DFT results

| formula | symmetry | system | experiment | theory | remark | result |
|---|---|---|---|---|---|---|
| GaAl₅P₆ | No. 8 | +3% biaxial strain in the (100) plane, other dimensions held | - | LDA | - | mean electron effective mass 0.36 electron masses |
| Sn₃Ge₂Si | No. 8 | -1.2% uniaxial strain along [100] | - | GFN1-xTB (tight binding) | - | volume 28 Å³ per atom |
| W2MoTe6 | P3m1 | - | - | LDA | doubtful: it includes the strain energy of another functional's geometry | formation energy -0.1 eV per atom |
| B2 TaRu | Pm-3m | - | - | rev-vdW-DF2 | doubtful: it includes the strain energy of another functional's geometry | energy relative to the P4/mmm structure 32.52 meV/atom |
| IrCo₃GeSi₃ | No. 146 | at 7.5 GPa | - | PET-OMat-S (machine-learned potential) | - | volume 12 Å³ per atom |
| 51R-SiC | No. 160 | - | SiC (3C, F-43m): smallest direct gap 6.0 eV (298 K) | r²SCAN+D4 | - | computed smallest direct gap 3.520 eV |
| CoCuBC | No. 38 | - | - | PET-OMat-S (machine-learned potential) | - | formation energy 0.4 eV per atom |
| BaSrSi₄ | No. 10 | +0.75% biaxial strain in the (010) plane | - | PET-MAD-S 1.6 (machine-learned potential) | - | volume 25 Å³ per atom |